DFT results

Q: What does r2SCAN give for BiRhTe (P213)?
A: The theoretical smallest valence-to-conduction band separation at the same k-point is 0.50 eV.

Q: What does r2SCAN give for trigonal potassium hexafluoropalladate(IV) (K<sub>2</sub>PdF<sub>6</sub>) (P-3m1, trigonal)?
A: The theoretical smallest valence-to-conduction band separation at the same k-point is 2.61 eV.

Task: estimate the r2SCAN result for tetragonal CeCoIn<sub>5</sub> (P4/mmm, tetragonal).
Answer: elastic shear modulus 40.2 GPa and Young's modulus 100 GPa

Q: What does HSEsol give for orthorhombic BaHfTe<sub>3</sub> (Pnma, orthorhombic)?
A: The theoretical smallest valence-to-conduction band separation at the same k-point is 0.78 eV, the mass per unit volume is 6.98 g/cm³ and the energy above the convex hull of competing phases is 48 meV atom⁻¹.